[DD-PBE0 on HSE06 geometries] C [Fd-3m], As on C's site next to interstitial C, charge +2, spin 1/2, about Cs symmetry, nucleus: As with 4 C at 1.78 to 1.82 Å, part of the defect, 2.35 Å from the atom with the most spin: quadrupole coupling constant e²qQ/h of ⁷⁵As = 43.4 MHz, spin-up minus spin-down electron count in the atom's Voronoi cell = 0.018 electrons
[DD-PBE0 on HSE06 geometries] zinc-blende GaAs [F-43m], interstitial W, charge +1, spin 1/2, about C3v symmetry, nucleus: As with 4 Ga at 2.46 to 2.50 Å and 1 W at 2.89 Å, 2.89 Å from the atom with the most spin, mean of 3 alike: quadrupole coupling constant e²qQ/h of ⁷⁵As = 68.7 MHz, spin-up minus spin-down electron count in the atom's Voronoi cell = 0.001 electrons
[DD-PBE0 on HSE06 geometries] bixbyite In2O3 [Ia-3], As on O's site, charge +2, spin 1/2, about C1 symmetry, nucleus: As with 1 O at 1.79 Å and 3 In at 2.43 to 2.76 Å, part of the defect and with the most spin (remark: this charge is never the stable one): quadrupole coupling constant e²qQ/h of ⁷⁵As = -304 MHz, spin-up minus spin-down electron count in the atom's Voronoi cell = 0.593 electrons